{"compound": "monoclinic ordered Sn0.3Ge0.7", "space_group": "Cm, monoclinic", "system": "neutral Ge-on-Sn antisite defect (Ge_Sn) (site 1 of 3), 30 atoms per supercell", "method": "DFT (PBEsol)", "density of states within about 0.4 eV of the Fermi level [states/eV per atom]": 0.113}